InAl3As4 [Fmm2]
functional: HSE06
E − E(Pmm2 ordering): -3.909 meV per atom

GaInPAs [I-4m2]
functional: r²SCAN+D3(BJ)
remark: doubtful: it includes the strain energy of another functional's geometry
E − E(Pmm2 ordering): 10.87 meV per atom